Simulation summary

| Crystal | Case | Method | Remark | log10 of the site-normalised net rate (s⁻¹) at 250 °C, parallel reactions not considered | log10 of the site-normalised net rate (s⁻¹) at 400 °C, parallel reactions not considered | log10 of the site-normalised net rate (s⁻¹) at 550 °C, parallel reactions not considered |
|---|---|---|---|---|---|---|
| amorphous Al2O3 with 7.2 OH per nm² | reaction MoCl5 → MoCl4* + Cl* at a full inhibitor layer of butyl(dimethylamino)dimethylsilane (bound by SiMe2(nBu)(NMe2) + H* → SiC6H15* + C2H7N; 2.7 per nm²), less one molecule per cell,, 1.11 nm² cell, gas at 10 Pa | transition-state theory on optB88-vdW//r2SCAN+rVV10 | not checked against measurements; an unconfirmed saddle; one patch of a glass that a learned potential made; the product can fall back, so it assumes a further step that takes 1 s; the reference layer relaxed to a lower form; the slab has a lower form; with estimated vibrations | -6.7 | -8.3 | -9.3 |